Computed values

Zr₂Mg₃ (#166)
functional: HISS
lowest q = 0 optical phonon frequency ν_opt (minus sign if imaginary): 65.26 cm-1